DFT results

1. Al3Pt2 (P-3m1, no. 164), at a temperature of 300 K: r2SCAN (remark: metallic, and in good metals electrons carry most of the heat; the lattice part leaves out scattering by electrons, so may be too high) electronic thermal conductivity from the Wiedemann–Franz law at 300 K 120 W/m-K, lattice thermal conductivity along the a axis 9.0 W/m-K, κL,b 9.0 W/m-K, lattice thermal conductivity κl in the c direction 10 W/m-K
2. C40 TaSi2 (P6422, no. 181), at a temperature of 300 K: r2SCAN (remark: metallic, and in good metals electrons carry most of the heat; the lattice part leaves out scattering by electrons, so may be too high) electronic thermal conductivity from the Wiedemann–Franz law at 300 K 25 W/m-K, lattice thermal conductivity (kL) 20 W/m-K, lattice thermal conductivity κ_pure of isotopically pure material 20 W/m-K, lattice thermal conductivity at a crystallite size of 100 nm 8.3 W/m-K, thermal diffusivity α (lattice only) 7.8 mm²/s, isochoric heat capacity per unit volume 2.50 MJ/(m³ K), anharmonic phonon linewidth as a percentage of phonon frequency (weighted by heat capacity) 0.54 [experiment: thermal conductivity 21.8 W/(m K) (298 K)]
3. AlB2-type ZrB2 (P6/mmm), at 300 K: r2SCAN (remark: metallic, and in good metals electrons carry most of the heat; the lattice part leaves out scattering by electrons, so may be too high) electronic thermal conductivity from the Wiedemann–Franz law at 300 K 140 W/m-K, lattice thermal conductivity along the a axis 94 W/m-K, κL,b 94 W/m-K, lattice thermal conductivity κl in the c direction 83 W/m-K [experiment: thermal conductivity 140 W/(m K) (single crystal, in the basal plane, 298 K), thermal conductivity 98 W/(m K) (single crystal, along c, 298 K)]
4. D019 Ir3Mo, at a temperature of 300 K: r2SCAN (remark: metallic, and in good metals electrons carry most of the heat; the lattice part leaves out scattering by electrons, so may be too high) electronic thermal conductivity from the Wiedemann–Franz law at 300 K 50 W/m-K, lattice thermal conductivity (kL) 16 W/m-K, lattice thermal conductivity κ_pure of isotopically pure material 16 W/m-K, lattice thermal conductivity at a crystallite size of 100 nm 11 W/m-K, thermal diffusivity α (lattice only) 5.8 mm²/s, isochoric heat capacity per unit volume 2.73 MJ/(m³ K), anharmonic phonon linewidth as a percentage of phonon frequency (weighted by heat capacity) 0.32
5. Al4Zr3C6 (R-3m, no. 166), at a temperature of 300 K: r2SCAN (remark: metallic, and in good metals electrons carry most of the heat; the lattice part leaves out scattering by electrons, so may be too high) electronic thermal conductivity from the Wiedemann–Franz law at 300 K 20 W/m-K, lattice thermal conductivity along the a axis 30 W/m-K, κL,b 30 W/m-K, lattice thermal conductivity κl in the c direction 9.8 W/m-K
6. alpha-Ta5Si3 (I4/mcm), at 300 K: r2SCAN (remark: metallic, and in good metals electrons carry most of the heat; the lattice part leaves out scattering by electrons, so may be too high) electronic thermal conductivity from the Wiedemann–Franz law at 300 K 9.9 W/m-K, lattice thermal conductivity along the a axis 36 W/m-K, κL,b 36 W/m-K, lattice thermal conductivity κl in the c direction 31 W/m-K [experiment: thermal conductivity 9.96 W/(m K) (293 K)]
7. RuB (P-6m2, no. 187), at a temperature of 300 K: r2SCAN (remark: metallic, and in good metals electrons carry most of the heat; the lattice part leaves out scattering by electrons, so may be too high) electronic thermal conductivity from the Wiedemann–Franz law at 300 K 110 W/m-K, lattice thermal conductivity along the a axis 68 W/m-K, κL,b 68 W/m-K, lattice thermal conductivity κl in the c direction 100 W/m-K
8. SnIn3O6 (R-3, no. 148), at a temperature of 300 K: r2SCAN (remark: metallic, and in good metals electrons carry most of the heat; the lattice part leaves out scattering by electrons, so may be too high) electronic thermal conductivity from the Wiedemann–Franz law at 300 K 44 W/m-K, lattice thermal conductivity along the a axis within a single 100 nm grain 3.1 W/m-K, phonon thermal conductivity in the b direction inside one 100 nm grain 3.1 W/m-K, phonon thermal conductivity in the c direction inside one 100 nm grain 2.6 W/m-K
9. ZrTi7N8 (Fm-3m), at 300 K: r2SCAN (remark: metallic, and in good metals electrons carry most of the heat; the lattice part leaves out scattering by electrons, so may be too high) electronic thermal conductivity from the Wiedemann–Franz law at 300 K 36 W/m-K, lattice thermal conductivity (kL) 37 W/m-K, lattice thermal conductivity κ_pure of isotopically pure material 42 W/m-K, lattice thermal conductivity at a crystallite size of 100 nm 14 W/m-K, thermal diffusivity α (lattice only) 12 mm²/s, isochoric heat capacity per unit volume 3.16 MJ/(m³ K), anharmonic phonon linewidth as a percentage of phonon frequency (weighted by heat capacity) 1.3
10. Ti5Ge3 (P63/mcm, no. 193), at a temperature of 300 K: r2SCAN (remark: metallic, and in good metals electrons carry most of the heat; the lattice part leaves out scattering by electrons, so may be too high) electronic thermal conductivity from the Wiedemann–Franz law at 300 K 13 W/m-K, lattice thermal conductivity (kL) 15 W/m-K, lattice thermal conductivity κ_pure of isotopically pure material 17 W/m-K, lattice thermal conductivity at a crystallite size of 100 nm 9.2 W/m-K, thermal diffusivity α (lattice only) 6.3 mm²/s, isochoric heat capacity per unit volume 2.35 MJ/(m³ K), anharmonic phonon linewidth as a percentage of phonon frequency (weighted by heat capacity) 0.31
11. Zr2Al4C5 (R-3m), at 300 K: r2SCAN (remark: metallic, and in good metals electrons carry most of the heat; the lattice part leaves out scattering by electrons, so may be too high) electronic thermal conductivity from the Wiedemann–Franz law at 300 K 13 W/m-K, lattice thermal conductivity along the a axis 29 W/m-K, κL,b 29 W/m-K, lattice thermal conductivity κl in the c direction 10 W/m-K
12. hexagonal PdTe, at a temperature of 300 K: r2SCAN (remark: metallic, and in good metals electrons carry most of the heat; the lattice part leaves out scattering by electrons, so may be too high) electronic thermal conductivity from the Wiedemann–Franz law at 300 K 26 W/m-K, lattice thermal conductivity along the a axis 1.1 W/m-K, κL,b 1.1 W/m-K, lattice thermal conductivity κl in the c direction 1.6 W/m-K
13. epsilon1-Cu3Ge (Pmmn, no. 59), at a temperature of 300 K: r2SCAN (remark: metallic, and in good metals electrons carry most of the heat; the lattice part leaves out scattering by electrons, so may be too high) electronic thermal conductivity at 300 K from the Wiedemann–Franz law (PBEsol) 99 W/m-K, lattice thermal conductivity (kL) 2.9 W/m-K, lattice thermal conductivity κ_pure of isotopically pure material 3.0 W/m-K, lattice thermal conductivity at a crystallite size of 100 nm 2.5 W/m-K, thermal diffusivity α (lattice only) 0.92 mm²/s, isochoric heat capacity per unit volume 3.20 MJ/(m³ K), anharmonic phonon linewidth as a percentage of phonon frequency (weighted by heat capacity) 3.8
14. 1T-PdTe2, at a temperature of 300 K: r²SCAN+rVV10 (remark: metallic, and in good metals electrons carry most of the heat; the lattice part leaves out scattering by electrons, so may be too high) electronic thermal conductivity at 300 K from the Wiedemann–Franz law (r2SCAN) 31 W/m-K, lattice thermal conductivity along the a axis 8.5 W/m-K, κL,b 8.5 W/m-K, lattice thermal conductivity κl in the c direction 4.0 W/m-K
15. Cu2Al3 (P-3m1), at 300 K: r2SCAN (remark: metallic, and in good metals electrons carry most of the heat; the lattice part leaves out scattering by electrons, so may be too high) electronic thermal conductivity from the Wiedemann–Franz law at 300 K 110 W/m-K, lattice thermal conductivity (kL) 7.2 W/m-K, lattice thermal conductivity κ_pure of isotopically pure material 7.2 W/m-K, lattice thermal conductivity at a crystallite size of 100 nm 5.1 W/m-K, thermal diffusivity α (lattice only) 2.8 mm²/s, isochoric heat capacity per unit volume 2.57 MJ/(m³ K), anharmonic phonon linewidth as a percentage of phonon frequency (weighted by heat capacity) 2.2
16. V3B4 (Immm), at 300 K: r2SCAN (remark: metallic, and in good metals electrons carry most of the heat; the lattice part leaves out scattering by electrons, so may be too high) electronic thermal conductivity from the Wiedemann–Franz law at 300 K 72 W/m-K, lattice thermal conductivity along the a axis 130 W/m-K, κL,b 110 W/m-K, lattice thermal conductivity κl in the c direction 83 W/m-K
17. D022 Pd3Nb, at a temperature of 300 K: r2SCAN (remark: metallic, and in good metals electrons carry most of the heat; the lattice part leaves out scattering by electrons, so may be too high) electronic thermal conductivity from the Wiedemann–Franz law at 300 K 56 W/m-K, lattice thermal conductivity (kL) 11 W/m-K, lattice thermal conductivity κ_pure of isotopically pure material 11 W/m-K, lattice thermal conductivity at a crystallite size of 100 nm 8.4 W/m-K, thermal diffusivity α (lattice only) 4.1 mm²/s, isochoric heat capacity per unit volume 2.59 MJ/(m³ K), anharmonic phonon linewidth as a percentage of phonon frequency (weighted by heat capacity) 0.75
18. Ga3Co (P42/mnm, no. 136), at a temperature of 300 K: r2SCAN (remark: metallic, and in good metals electrons carry most of the heat; the lattice part leaves out scattering by electrons, so may be too high) electronic thermal conductivity from the Wiedemann–Franz law at 300 K 10 W/m-K, lattice thermal conductivity along the a axis 2.3 W/m-K, κL,b 2.3 W/m-K, lattice thermal conductivity κl in the c direction 1.5 W/m-K
19. B11 CuTi, at a temperature of 300 K: r2SCAN (remark: metallic, and in good metals electrons carry most of the heat; the lattice part leaves out scattering by electrons, so may be too high) electronic thermal conductivity from the Wiedemann–Franz law at 300 K 39 W/m-K, lattice thermal conductivity (kL) 11 W/m-K, lattice thermal conductivity κ_pure of isotopically pure material 11 W/m-K, lattice thermal conductivity at a crystallite size of 100 nm 8.2 W/m-K, thermal diffusivity α (lattice only) 4.0 mm²/s, isochoric heat capacity per unit volume 2.72 MJ/(m³ K), anharmonic phonon linewidth as a percentage of phonon frequency (weighted by heat capacity) 1.1
20. MoPt2-type Pt2V (Immm, no. 71), at a temperature of 300 K: r2SCAN (remark: metallic, and in good metals electrons carry most of the heat; the lattice part leaves out scattering by electrons, so may be too high) electronic thermal conductivity at 300 K from the Wiedemann–Franz law (PBEsol) 55 W/m-K, lattice thermal conductivity (kL) 9.3 W/m-K, lattice thermal conductivity κ_pure of isotopically pure material 9.4 W/m-K, lattice thermal conductivity at a crystallite size of 100 nm 6.8 W/m-K, thermal diffusivity α (lattice only) 3.4 mm²/s, isochoric heat capacity per unit volume 2.71 MJ/(m³ K), anharmonic phonon linewidth as a percentage of phonon frequency (weighted by heat capacity) 0.94
21. MnP-type PdSi (Pnma), at 300 K: r2SCAN (remark: metallic, and in good metals electrons carry most of the heat; the lattice part leaves out scattering by electrons, so may be too high) electronic thermal conductivity from the Wiedemann–Franz law at 300 K 49 W/m-K, lattice thermal conductivity (kL) 6.7 W/m-K, lattice thermal conductivity κ_pure of isotopically pure material 6.8 W/m-K, lattice thermal conductivity at a crystallite size of 100 nm 4.4 W/m-K, thermal diffusivity α (lattice only) 2.6 mm²/s, isochoric heat capacity per unit volume 2.55 MJ/(m³ K), anharmonic phonon linewidth as a percentage of phonon frequency (weighted by heat capacity) 1.6
22. beta-ZrSi (Cmcm), at 300 K: r2SCAN (remark: metallic, and in good metals electrons carry most of the heat; the lattice part leaves out scattering by electrons, so may be too high) electronic thermal conductivity from the Wiedemann–Franz law at 300 K 55 W/m-K, lattice thermal conductivity (kL) 35 W/m-K, lattice thermal conductivity κ_pure of isotopically pure material 39 W/m-K, lattice thermal conductivity at a crystallite size of 100 nm 16 W/m-K, thermal diffusivity α (lattice only) 17 mm²/s, isochoric heat capacity per unit volume 2.06 MJ/(m³ K), anharmonic phonon linewidth as a percentage of phonon frequency (weighted by heat capacity) 0.31 [experiment: ZrSi (phase not stated): thermal conductivity 15.6 W/(m K) (293 K)]
23. Rh3V (Pm-3m, no. 221), at a temperature of 300 K: r2SCAN (remark: metallic, and in good metals electrons carry most of the heat; the lattice part leaves out scattering by electrons, so may be too high) electronic thermal conductivity from the Wiedemann–Franz law at 300 K 70 W/m-K, lattice thermal conductivity (kL) 17 W/m-K, lattice thermal conductivity κ_pure of isotopically pure material 17 W/m-K, lattice thermal conductivity at a crystallite size of 100 nm 14 W/m-K, thermal diffusivity α (lattice only) 6.0 mm²/s, isochoric heat capacity per unit volume 2.89 MJ/(m³ K), anharmonic phonon linewidth as a percentage of phonon frequency (weighted by heat capacity) 0.72
24. TiGeSi (C2/c, no. 15), at a temperature of 300 K: r2SCAN (remark: metallic, and in good metals electrons carry most of the heat; the lattice part leaves out scattering by electrons, so may be too high) electronic thermal conductivity from the Wiedemann–Franz law at 300 K 55 W/m-K, lattice thermal conductivity (kL) 12 W/m-K, lattice thermal conductivity κ_pure of isotopically pure material 12 W/m-K, lattice thermal conductivity at a crystallite size of 100 nm 7.2 W/m-K, thermal diffusivity α (lattice only) 4.6 mm²/s, isochoric heat capacity per unit volume 2.50 MJ/(m³ K), anharmonic phonon linewidth as a percentage of phonon frequency (weighted by heat capacity) 0.76
25. Nb5Ge3 (I4/mcm), at 300 K: r2SCAN (remark: metallic, and in good metals electrons carry most of the heat; the lattice part leaves out scattering by electrons, so may be too high) electronic thermal conductivity from the Wiedemann–Franz law at 300 K 21 W/m-K, lattice thermal conductivity along the a axis 9.4 W/m-K, κL,b 9.4 W/m-K, lattice thermal conductivity κl in the c direction 9.0 W/m-K
26. Rh3CaB2 (P6/mmm, no. 191), at a temperature of 300 K: r2SCAN (remark: metallic, and in good metals electrons carry most of the heat; the lattice part leaves out scattering by electrons, so may be too high) electronic thermal conductivity from the Wiedemann–Franz law at 300 K 78 W/m-K, lattice thermal conductivity (kL) 17 W/m-K, lattice thermal conductivity κ_pure of isotopically pure material 18 W/m-K, lattice thermal conductivity at a crystallite size of 100 nm 12 W/m-K, thermal diffusivity α (lattice only) 6.4 mm²/s, isochoric heat capacity per unit volume 2.69 MJ/(m³ K), anharmonic phonon linewidth as a percentage of phonon frequency (weighted by heat capacity) 1.5
27. NiCo7Si16 (Fm-3m, no. 225), at a temperature of 300 K: r2SCAN (remark: metallic, and in good metals electrons carry most of the heat; the lattice part leaves out scattering by electrons, so may be too high) electronic thermal conductivity from the Wiedemann–Franz law at 300 K 79 W/m-K, lattice thermal conductivity (kL) 23 W/m-K, lattice thermal conductivity κ_pure of isotopically pure material 23 W/m-K, lattice thermal conductivity at a crystallite size of 100 nm 15 W/m-K, thermal diffusivity α (lattice only) 8.2 mm²/s, isochoric heat capacity per unit volume 2.77 MJ/(m³ K), anharmonic phonon linewidth as a percentage of phonon frequency (weighted by heat capacity) 0.65
28. In3Ni2 (P-3m1, no. 164), at a temperature of 300 K: r2SCAN (remark: metallic, and in good metals electrons carry most of the heat; the lattice part leaves out scattering by electrons, so may be too high) electronic thermal conductivity from the Wiedemann–Franz law at 300 K 100 W/m-K, lattice thermal conductivity (kL) 3.3 W/m-K, lattice thermal conductivity κ_pure of isotopically pure material 3.3 W/m-K, lattice thermal conductivity at a crystallite size of 100 nm 2.5 W/m-K, thermal diffusivity α (lattice only) 1.5 mm²/s, isochoric heat capacity per unit volume 2.26 MJ/(m³ K), anharmonic phonon linewidth as a percentage of phonon frequency (weighted by heat capacity) 2.6
29. In3GeO6 (Cmc21, no. 36), at a temperature of 300 K: r2SCAN (remark: metallic, and in good metals electrons carry most of the heat; the lattice part leaves out scattering by electrons, so may be too high) electronic thermal conductivity from the Wiedemann–Franz law at 300 K 23 W/m-K, lattice thermal conductivity (kL) 3.5 W/m-K, lattice thermal conductivity κ_pure of isotopically pure material 3.5 W/m-K, lattice thermal conductivity at a crystallite size of 100 nm 2.5 W/m-K, thermal diffusivity α (lattice only) 1.3 mm²/s, isochoric heat capacity per unit volume 2.61 MJ/(m³ K), anharmonic phonon linewidth as a percentage of phonon frequency (weighted by heat capacity) 3.5
30. C49 TiSi2 (Cmcm, no. 63), at a temperature of 300 K: r2SCAN (remark: metallic, and in good metals electrons carry most of the heat; the lattice part leaves out scattering by electrons, so may be too high) electronic thermal conductivity from the Wiedemann–Franz law at 300 K 43 W/m-K, lattice thermal conductivity (kL) 38 W/m-K, lattice thermal conductivity κ_pure of isotopically pure material 43 W/m-K, lattice thermal conductivity at a crystallite size of 100 nm 25 W/m-K, thermal diffusivity α (lattice only) 15 mm²/s, isochoric heat capacity per unit volume 2.47 MJ/(m³ K), anharmonic phonon linewidth as a percentage of phonon frequency (weighted by heat capacity) 0.35 [experiment: TiSi2 (ε): thermal conductivity 46.4 W/(m K) (293 K)]
31. Ti7Ga2O6 (C2/m, no. 12), at a temperature of 300 K: r2SCAN (remark: metallic, and in good metals electrons carry most of the heat; the lattice part leaves out scattering by electrons, so may be too high) electronic thermal conductivity from the Wiedemann–Franz law at 300 K 6.8 W/m-K, lattice thermal conductivity along the a axis 9.3 W/m-K, κL,b 14 W/m-K, lattice thermal conductivity κl in the c direction 9.4 W/m-K
32. Pd7Se2 (P21/c, no. 14), at a temperature of 300 K: r2SCAN (remark: metallic, and in good metals electrons carry most of the heat; the lattice part leaves out scattering by electrons, so may be too high) electronic thermal conductivity at 300 K from the Wiedemann–Franz law (PBEsol) 8.8 W/m-K, lattice thermal conductivity (kL) 0.80 W/m-K, lattice thermal conductivity κ_pure of isotopically pure material 0.80 W/m-K, lattice thermal conductivity at a crystallite size of 100 nm 0.76 W/m-K, thermal diffusivity α (lattice only) 0.32 mm²/s, isochoric heat capacity per unit volume 2.53 MJ/(m³ K), anharmonic phonon linewidth as a percentage of phonon frequency (weighted by heat capacity) 7.8